| Crystal | Symmetry | Functional | Result |
|---|---|---|---|
| monoclinic Sc₃Te₂S₂ | C2/m, no. 12 | r2SCAN+rVV10 | spin polarisation of the current, negative for the minority spin 0.00 %; root-mean-square Fermi velocity 5.04 10⁵ m/s; lowest plasma frequency of any direction 2.25 eV; resistivity times mean free path 31.2 10⁻¹⁶ Ω m²; resistivity times mean free path, along the best axis 19.7 10⁻¹⁶ Ω m²; resistivity times mean free path, along the worst axis 48.8 10⁻¹⁶ Ω m² |
| HfPdCu | I4mm | r2SCAN | spin polarisation of the current, negative for the minority spin 0.00 %; lowest plasma frequency of any direction 3.94 eV; highest plasma frequency of any direction 4.70 eV; resistivity times mean free path 15.1 10⁻¹⁶ Ω m²; resistivity times mean free path, along the best axis 13.8 10⁻¹⁶ Ω m²; resistivity times mean free path, along the worst axis 18.7 10⁻¹⁶ Ω m² |
| tetragonal LaZrIr | P4/nmm, no. 129 | r2SCAN+D4 | spin polarisation of the current, negative for the minority spin 0.00 %; root-mean-square Fermi velocity 4.22 10⁵ m/s; plasma frequency along a 4.33 eV; plasma frequency along b 4.33 eV; plasma frequency along c 4.87 eV; lowest plasma frequency of any direction 4.33 eV |
| In2Sn5Bi2 | C2/m | r2SCAN+rVV10 | spin polarisation of the current, negative for the minority spin 0.00 %; root-mean-square Fermi velocity 10.13 10⁵ m/s; lowest plasma frequency of any direction 5.28 eV; resistivity times mean free path 12.7 10⁻¹⁶ Ω m²; resistivity times mean free path, along the best axis 10.1 10⁻¹⁶ Ω m²; resistivity times mean free path, along the worst axis 17.7 10⁻¹⁶ Ω m² |
| ZrNb2W | Fm-3m | r2SCAN | spin polarisation of the current, negative for the minority spin 0.00 %; lowest plasma frequency of any direction 7.70 eV; highest plasma frequency of any direction 7.70 eV; resistivity times mean free path 4.9 10⁻¹⁶ Ω m²; resistivity times mean free path, along the best axis 4.9 10⁻¹⁶ Ω m²; resistivity times mean free path, along the worst axis 4.9 10⁻¹⁶ Ω m² |
| Nd2MgNi2 | P4/mbm | r2SCAN | spin polarisation of the current, negative for the minority spin 0.00 %; lowest plasma frequency of any direction 3.04 eV; highest plasma frequency of any direction 3.56 eV; resistivity times mean free path 18.3 10⁻¹⁶ Ω m²; resistivity times mean free path, along the best axis 14.3 10⁻¹⁶ Ω m²; resistivity times mean free path, along the worst axis 21.2 10⁻¹⁶ Ω m² |
| Pd2AsSe | P21/c | r2SCAN+rVV10 | spin polarisation of the current, negative for the minority spin 0.00 %; root-mean-square Fermi velocity 3.57 10⁵ m/s; lowest plasma frequency of any direction 2.31 eV; resistivity times mean free path 21.9 10⁻¹⁶ Ω m²; resistivity times mean free path, along the best axis 14.5 10⁻¹⁶ Ω m²; resistivity times mean free path, along the worst axis 33.5 10⁻¹⁶ Ω m² |
| Zr3Cu4Si2 | P-62m | r2SCAN | spin polarisation of the current, negative for the minority spin 0.00 %; lowest plasma frequency of any direction 2.03 eV; highest plasma frequency of any direction 2.30 eV; resistivity times mean free path 31.1 10⁻¹⁶ Ω m²; resistivity times mean free path, along the best axis 29.5 10⁻¹⁶ Ω m²; resistivity times mean free path, along the worst axis 32.0 10⁻¹⁶ Ω m² |
| Sn4As3 | R3m | r2SCAN+rVV10 | spin polarisation of the current, negative for the minority spin 0.00 %; root-mean-square Fermi velocity 7.28 10⁵ m/s; lowest plasma frequency of any direction 3.86 eV; resistivity times mean free path 21.4 10⁻¹⁶ Ω m²; resistivity times mean free path, along the best axis 15.7 10⁻¹⁶ Ω m²; resistivity times mean free path, along the worst axis 26.2 10⁻¹⁶ Ω m² |
| trigonal ScMg₂Ge₂ | P3̄m1, no. 164 | r2SCAN | spin polarisation of the current, negative for the minority spin 0.00 %; lowest plasma frequency of any direction 4.34 eV; highest plasma frequency of any direction 4.70 eV; resistivity times mean free path 17.3 10⁻¹⁶ Ω m²; resistivity times mean free path, along the best axis 16.2 10⁻¹⁶ Ω m²; resistivity times mean free path, along the worst axis 18.0 10⁻¹⁶ Ω m² |
| hexagonal Tc₂N | P6₃/mmc, no. 194 | r2SCAN | spin polarisation of the current, negative for the minority spin 0.00 %; lowest plasma frequency of any direction 5.36 eV; highest plasma frequency of any direction 5.39 eV; resistivity times mean free path 9.2 10⁻¹⁶ Ω m²; resistivity times mean free path, along the best axis 9.1 10⁻¹⁶ Ω m²; resistivity times mean free path, along the worst axis 9.3 10⁻¹⁶ Ω m² |
| monoclinic Cs₂Pd₃Bi₂ | C2/m, no. 12 | r2SCAN+rVV10 | spin polarisation of the current, negative for the minority spin 0.00 %; root-mean-square Fermi velocity 5.05 10⁵ m/s; lowest plasma frequency of any direction 0.88 eV; resistivity times mean free path 31.2 10⁻¹⁶ Ω m²; resistivity times mean free path, along the best axis 16.2 10⁻¹⁶ Ω m²; resistivity times mean free path, along the worst axis 200.5 10⁻¹⁶ Ω m² |
| cubic niobium monoxide (NbO) | Pm3̄m, no. 221 | r2SCAN | spin polarisation of the current, negative for the minority spin 0.00 %; lowest plasma frequency of any direction 5.25 eV; highest plasma frequency of any direction 5.25 eV; resistivity times mean free path 11.4 10⁻¹⁶ Ω m²; resistivity times mean free path, along the best axis 11.4 10⁻¹⁶ Ω m²; resistivity times mean free path, along the worst axis 11.4 10⁻¹⁶ Ω m² |
| Zr4ZnSi | P4/mcc | r2SCAN | spin polarisation of the current, negative for the minority spin 0.00 %; lowest plasma frequency of any direction 2.88 eV; highest plasma frequency of any direction 3.89 eV; resistivity times mean free path 14.4 10⁻¹⁶ Ω m²; resistivity times mean free path, along the best axis 10.9 10⁻¹⁶ Ω m²; resistivity times mean free path, along the worst axis 17.2 10⁻¹⁶ Ω m² |
| Hf2GaN | P63/mmc | r2SCAN | spin polarisation of the current, negative for the minority spin 0.00 %; lowest plasma frequency of any direction 3.77 eV; highest plasma frequency of any direction 4.65 eV; resistivity times mean free path 16.4 10⁻¹⁶ Ω m²; resistivity times mean free path, along the best axis 15.3 10⁻¹⁶ Ω m²; resistivity times mean free path, along the worst axis 19.1 10⁻¹⁶ Ω m² |
| orthorhombic CaRhCu | Pnma, no. 62 | r2SCAN | spin polarisation of the current, negative for the minority spin 0.00 %; lowest plasma frequency of any direction 1.92 eV; highest plasma frequency of any direction 2.17 eV; resistivity times mean free path 30.4 10⁻¹⁶ Ω m²; resistivity times mean free path, along the best axis 25.2 10⁻¹⁶ Ω m²; resistivity times mean free path, along the worst axis 35.1 10⁻¹⁶ Ω m² |